PBEsol (partly with r²SCAN force constants) + T-matrix and Boltzmann transport run on α-Ga2O3 (R-3c), interstitial Mg, charge +2, no free-carrier scattering, 1e20 defects/cm³ (remark: the same calculation in r2SCAN missed its lab check on dopants that give free carriers; the defect's scattering is probably a little low) finished: average phonon-defect relaxation rate 1/τ at 1.5 THz, force-constant change only = 4.9 ns⁻¹, average phonon-defect relaxation rate 1/τ at 2 THz, force-constant change only = 17 ns⁻¹, average phonon-defect relaxation rate 1/τ at 3 THz, force-constant change only = 150 ns⁻¹, average phonon-defect relaxation rate 1/τ at 4 THz, force-constant change only = 130 ns⁻¹, average phonon-defect relaxation rate 1/τ at 6 THz, force-constant change only = 130 ns⁻¹, average phonon-defect relaxation rate 1/τ at 8 THz, force-constant change only = 190 ns⁻¹
HSE06 (partly with r²SCAN force constants) + T-matrix and Boltzmann transport run on ZnInGaO4 (R3m), Gd incorporated on the In sublattice, ordered model, neutral, 1e20 defects/cm³ (remark: the same calculation in r2SCAN missed its lab check; the real, disordered material conducts heat much less well) finished: average phonon-defect relaxation rate 1/τ at 0.5 THz, force-constant change only = 0.0020 ns⁻¹, average phonon-defect relaxation rate 1/τ at 1 THz, force-constant change only = 0.030 ns⁻¹, average phonon-defect relaxation rate 1/τ at 1.5 THz, force-constant change only = 0.15 ns⁻¹, average phonon-defect relaxation rate 1/τ at 2 THz, force-constant change only = 0.79 ns⁻¹, average phonon-defect relaxation rate 1/τ at 3 THz, force-constant change only = 18 ns⁻¹, average phonon-defect relaxation rate 1/τ at 4 THz, force-constant change only = 18 ns⁻¹